Compound, Symmetry, System, experimental value, Theory, Ionization energy [eV]
Ca3LaHfTaO9, P21/c, (101) surface, -, r²SCAN, 5.41
ZnBeS2 (102) surface, "I-42d, no. 122", -, -, r2SCAN+rVV10, 6.56
MgAl2Si4C6 (0001) surface, "P-3m1, no. 164", -, -, r²SCAN, 3.40
BaV4O11 (110) surface, "Cmc2_1, no. 36", -, -, r2SCAN+U, 8.57
WOF4 (001) surface, "I4/m, no. 87", -, -, r2SCAN+U+rVV10, 10.28
ZnBe2Se2S, Imm2, (100) surface, -, r²SCAN, 6.32
Al2TeO6 (010) surface, "Pbcn, no. 60", -, -, r²SCAN, 7.56
K2TlAsTe3 (100) surface, "P2_13, no. 198", -, -, r2SCAN+rVV10, 4.33
TlSb3S5 (11-1) surface, "P2_1/c, no. 14", -, -, r2SCAN+rVV10, 5.39
HgAl2Se2 (0001) surface, "R-3m, no. 166", -, -, r2SCAN+rVV10, 5.68
HfTaO3N (010) surface, "Amm2, no. 38", -, -, r²SCAN, 7.26
GeSiC2 (110) surface, "P-4m2, no. 115", -, -, r²SCAN, 5.48
Al2(CN2)3 (01-12) surface, "R-3c, no. 167", -, -, r²SCAN, 6.83
LiGe2Br5, Imm2, (010) surface, -, r2SCAN+rVV10, 6.38
Cs2LiScF6 (111) surface, "Fm-3m, no. 225", -, -, r²SCAN, 7.16
Cs2Hf3O6(O2), C2/m, (100) surface, -, r²SCAN, 2.79
NaBeP (0001) surface, "P6_3/mmc, no. 194", -, -, r2SCAN+rVV10, 1.74
IrTe3 (10-2) surface, "P2_1/c, no. 14", -, -, r2SCAN+rVV10, 4.84
Ga5Si2As5 (001) surface, "P-42_1c, no. 114", -, -, r²SCAN, 4.97
TiO2, P-31m, (10-12) surface, TiO2 (phase not stated): ionisation energy 7.3 eV, r²SCAN, 7.70
LiMoOCl2F3, P-1, (001) surface, -, r2SCAN+rVV10, 8.05
TlBaLaSc2Se2S4 (010) surface, "Cc, no. 9", -, -, r²SCAN, 4.61
Cd3Sb2O8 (100) surface, "C2/c, no. 15", -, -, r²SCAN, 7.37
tetragonal TlS (110) surface, "I4/mcm, no. 140", -, -, r2SCAN+rVV10, 4.70
Ag2MgTe2 (01-15) surface, "R-3m, no. 166", -, -, r2SCAN+rVV10, 4.57
AgMgF5, C2/c, (100) surface, -, r²SCAN, 8.97
AgZn2AlTe4, I-42m, (102) surface, -, r2SCAN+rVV10, 5.44
Ba2YGaO5, P21/c, (100) surface, -, r²SCAN, 5.26
GaGeSe (0001) surface, "P-3m1, no. 164", -, -, r2SCAN+D4, 5.04
BaV2O6, C2/m, (001) surface, -, r2SCAN+rVV10, 6.63
LaOSe, Cmce, (100) surface, -, r²SCAN, 4.96
Sn6SiO8 (10-10) surface, "P6_3mc, no. 186", -, -, r²SCAN, 5.21